Calculated properties

According to LAK on r2SCAN geometries, an O atom (bonded to 2 Ga and 2 Zn; 3.64 Å from the defect) at an O vacancy (charge +2; the missing O was bonded to 2 Ga and 2 Zn; nearest metals Ga at 2.2 Å, Ga at 2.4 Å, Zn at 2.5 Å, Zn at 2.7 Å and Ga at 3.0 Å) in amorphous ternary oxide containing gallium and zinc in a mole ratio of 5 to 1 (remark: such values missed their lab check; a learned potential made the glass; includes a lasting rearrangement of the glass) has a ¹⁷O QCC (C_Q) of 3.46 MHz.
At the HSE06 + Boltzmann transport with a constant mean free path level, Cu8Cs3Se6 (space group C2/m, #12) (r2SCAN-optimized geometry with lattice parameters b < c < a) (remark: the same calculation in r2SCAN missed its lab check; the mean Hall coefficient's sign depends on the scattering that is assumed; so anisotropic that a polycrystal's value can lie far from the mean) shows an ordinary Hall effect (OHE) coefficient averaged over orientations at 295 K (weak field, negative for electrons) of 1.68 ×10⁻¹⁰ m³/C.